{"compound": "CdZnS2", "space_group": "R3m, no. 160", "method": "PBEsol", "remark": "doubtful", "static relative permittivity": 10}
{"compound": "Sr2ScNbO6", "space_group": "Fm-3m, no. 225", "method": "PBEsol", "cell volume per atom [A^3/atom]": 13}
{"compound": "ScZrGe2As2", "space_group": "P4mm, no. 99", "method": "r2SCAN", "remark": "without LO-TO splitting", "top zone-centre optical mode [cm^-1]": 247}
{"compound": "Zn2YSnN", "space_group": "P4/mmm", "method": "PET-OMat-S (machine-learned potential)", "formation energy per atom [eV per atom]": -0.3}
{"compound": "Mg4PdAg2", "space_group": "R-3m", "method": "r2SCAN", "lattice parameter a [Å]": 4.570, "unit-cell parameter c [Å]": 22.19, "ρ [g/cc]": 5.205, "average nearest-neighbor distance ⟨d_NN⟩ [Å]": 2.767}
{"compound": "Ag2HgSnS3Te", "space_group": "Cm, no. 8", "method": "PBEsol", "lowest ω_opt(Γ) (< 0 if imaginary) [cm^-1]": 22.74}
{"compound": "antifluorite Li2O", "system": "[001]–[110] shear strain: +4.5%", "method": "DSH", "calculated minimum direct energy gap [eV]": 9.275}
{"compound": "WAu4", "space_group": "R-3m, no. 166", "method": "r2SCAN", "calculated bandgap [eV]": 0.0}
{"compound": "CaLa2Zn", "space_group": "P4mm, no. 99", "method": "WC", "density of states within about 0.2 eV of the Fermi energy [states/eV per atom]": 1.230, "mean carrier speed at the Fermi energy [10⁵ m/s]": 2.678}
{"compound": "FeP2", "space_group": "Immm, no. 71", "experiment": "FeP2 (Pnnm): formation enthalpy = -46 kcal/mol (298 K)", "method": "r2SCAN", "remark": "doubtful: it relaxed to a cell whose proportions differ from the given one's by over 8%", "formation energy per atom [eV per atom]": -0.1}
{"compound": "2H-TaS2", "space_group": "P63/mmc", "method": "LDA", "density of states within about 0.2 eV of the Fermi energy [states/eV per atom]": 0.773}
{"compound": "CaPdPtGa2", "space_group": "I-4m2, no. 119", "method": "SCAN", "remark": "doubtful: it includes the strain energy of another functional's geometry", "formation energy per atom [eV per atom]": -0.9}